Simulation summary

We ran SevenNet-l3i5 (machine-learned potential) on RuIrGeSi (P4mm) (ε_biax = -1% in the (001) plane) and found that its lowest optical phonon at the zone centre (negative if imaginary) is -44.34 cm⁻¹.

When Sn3Ge2Si (Cm) is calculated with GFN1-xTB (tight binding), the lowest optical phonon at the zone centre (negative if imaginary) is 21.99 cm⁻¹.

When RuSi2 (Fm-3m) (lattice fixed to that of CoSi2) is calculated with MACE-MPA-0 (machine-learned potential), the lowest optical phonon at the zone centre (negative if imaginary) is 357.7 cm⁻¹.

When NiCoIrAl3 (P4mm) is calculated with PET-OMat-S (machine-learned potential), the lowest optical phonon at the zone centre (negative if imaginary) is 114.5 cm⁻¹.

When GaLuO3 (R-3) is calculated with SevenNet-0 (machine-learned potential), the lowest optical phonon at the zone centre (negative if imaginary) is 112.7 cm⁻¹.

When NbAs (I41md) (under uniaxial strain of +3% in the [100] direction, other dimensions fixed) is calculated with DFT (PBEsol), the lowest optical phonon at the zone centre (negative if imaginary) is 143.6 cm⁻¹.

When LiCrAsI (P3m1) is calculated with DFT (PBE), the lowest optical phonon at the zone centre (negative if imaginary) is 80.93 cm⁻¹.

When ZrGeSi2S8 (I-4) is calculated with MACE-MPA-0 (machine-learned potential), the lowest optical phonon at the zone centre (negative if imaginary) is 39.14 cm⁻¹.

When Pb2SeTe (R-3m) (ε_biax = +0.5% in the (0001) plane) is calculated with DFT (r2SCAN), the lowest optical phonon at the zone centre (negative if imaginary) is 13.06 cm⁻¹.

When L12 LiAl3 (+6.75% shear, axes [001] and [110]) is calculated with CHGNet 0.3.0 (machine-learned potential), the lowest optical phonon at the zone centre (negative if imaginary) is 90.33 cm⁻¹.

We ran DFT (LDA) on CuSe (P4/nmm) (biaxially strained by +2.4% in the (001) plane, cell otherwise fixed) and found that its lowest optical phonon at the zone centre (negative if imaginary) is 93.54 cm⁻¹.

We ran PET-MAD-S 1.6 (machine-learned potential) on Ru3Rh (Pm-3m) (ε_biax = +3% in the (110) plane) and found that its lowest optical phonon at the zone centre (negative if imaginary) is 34.92 cm⁻¹.

We ran PET-OMat-S (machine-learned potential) on α-Rh2O3 (biaxially strained by +3% in the (0001) plane, cell otherwise fixed) and found that its lowest optical phonon at the zone centre (negative if imaginary) is 170.6 cm⁻¹.

We ran DFT (PBE) on RuNiGe2 (P4/mmm) (ε_biax = -1.5% in the (001) plane) and found that its lowest optical phonon at the zone centre (negative if imaginary) is 93.32 cm⁻¹.

When InGaAlP3 (Pmm2) is calculated with PET-OMat-S (machine-learned potential), the lowest optical phonon at the zone centre (negative if imaginary) is 53.67 cm⁻¹.

When In2AlAs3 (P-3m1) is calculated with PET-OMAD-S (machine-learned potential), the lowest optical phonon at the zone centre (negative if imaginary) is 62.66 cm⁻¹.